DFT results

formula; space group; case; method; remark; highest zone-center phonon [cm-1]
Cd2MgSSe2; P-3m1; -; PET-OMAD-S (machine-learned potential); without LO-TO splitting; 269
CaAl2S4; I422; +1.6% uniaxial strain along [100]; PBEsol; without LO-TO splitting; 507
C₈H₁₂O₄; P-1; at a pressure of 2 GPa; r2SCAN+D3(BJ); without LO-TO splitting; 3622
NbMnIn; P6₃/mmc; -; LDA; without LO-TO splitting; 248
Ba₂ZnSbBi; Cmc2₁; -; PET-OMat-S (machine-learned potential); without LO-TO splitting; 133
C₆N₆O₃; P2₁/c; -; rVV10; without LO-TO splitting; 2252
Fe₇Pt₂Pd₅; P4/mmm; -; PET-OMat-S (machine-learned potential); without LO-TO splitting; 243
MnFe2Cd; P4/mmm; -; PET-OMat-S (machine-learned potential); without LO-TO splitting; 253